DFT results

Task: estimate the HSE06 result for trigonal barium aluminum ruthenium oxide (BaAlRuO6) (P312, no. 149).
Answer: electronic contribution to the dielectric constant 4.52, optical index n 2.13, Δn 0.232, reflectivity below the band gap 0.130 and electronic part of the polarisability (αel) 16.2 Å³ per formula unit

Q: What does r2SCAN+U give for monoclinic silver zinc manganese oxide (Ag2ZnMnO4) (P2/m, no. 10) (remark: without LO-TO splitting)?
A: The highest optical phonon frequency at Γ is 640 1/cm.

Task: estimate the r2SCAN+U result for monoclinic AgCr(SO4)2 (C2/m, no. 12).
Answer: maximum phonon wavenumber 1278 1/cm, centroid of the phonon DOS 491 1/cm, ΘD from the first moment of the phonon DOS 941 K, width of the widest forbidden frequency range between phonon bands 265 1/cm, zero-point energy (ZPE) 91.3 meV atom⁻¹ and constant-volume specific heat (Cv, 298 K) 0.554 J/(g K)

Task: estimate the HSE06 + SOC result for orthorhombic germanium monoxide (GeO) (Pmn2_1, no. 31).
Answer: number density of carriers of each sign without doping at 900 K 4e+15 cm⁻³

Q: What does r2SCAN+rVV10 give for rhombohedral indium telluride (In3Te4) (R-3m, no. 166) (remark: without LO-TO splitting)?
A: The highest optical phonon frequency at Γ is 158 1/cm.

Q: What does r2SCAN+rVV10 give for K2RaSnTe4 (I-42m)?
A: The hull distance is 0.0 meV atom⁻¹, the E_coh per atom is 3.26 eV per atom, the D_calc is 5.13 g/cm3 and the E_form (SOC) is -1.129 eV per atom.

Task: estimate the r2SCAN + SOC result for hole transport in cubic intermetallic MgTiIrGa (F-43m, no. 216) (remark: The undoped crystal's own electrons and holes change the coefficient by 10 μV/K or more up to 10¹⁸ per cm³ at 900 K, and the second set's often at heavier doping and lower temperature too. Those values hang on the gap, and on giving electrons and holes the same relaxation time. HSE06 gives these bands a gap of 1.49 eV).
Answer: peak thermoelectric power factor per relaxation time at room temperature 20 ×10¹⁰ W/(m K² s), peak thermoelectric power factor per relaxation time at 600 K 69 ×10¹⁰ W/(m K² s) and peak thermoelectric power factor per relaxation time at 900 K 110 ×10¹⁰ W/(m K² s)

Task: estimate the r2SCAN result for monoclinic Ga4GeS7 (Pc, no. 7).
Answer: C44 21.2 GPa, C55 14.7 GPa, C66 17.1 GPa, C15 -1.2 GPa, C25 -0.4 GPa and C35 -3.5 GPa

Task: estimate the r2SCAN and r2SCAN+rVV10 result for rhombohedral RhTe6Br3 (R-3c, no. 167).
Answer: electronic contribution to the dielectric constant 10.0, lattice contribution to the permittivity ε_latt 12.0, optical index n 3.16, Δn 0.749, reflectivity below the band gap 0.270 and electronic part of the polarisability (αel) 55.3 Å³ per formula unit

Q: What does r2SCAN+rVV10 give for tetragonal cesium gold bromide (Cs5AuBr4) (I4/mmm, no. 139)?
A: The constant-volume specific heat (Cv, 298 K) is 0.210 J/(g K).

Task: estimate the HSE06 + SOC result for electrons in CaNb2O4 (Pbcm).
Answer: peak thermoelectric power factor per relaxation time at room temperature 15 ×10¹⁰ W/(m K² s), peak thermoelectric power factor per relaxation time at 600 K 31 ×10¹⁰ W/(m K² s) and peak thermoelectric power factor per relaxation time at 900 K 45 ×10¹⁰ W/(m K² s)

Q: What does r2SCAN and r2SCAN+rVV10 give for tetragonal cadmium zinc selenide (CdZnSe2) (I-42d, no. 122)?
A: The refractive index n⊥ for polarisation normal to c is 2.554 and the index of refraction for c-polarized light is 2.534.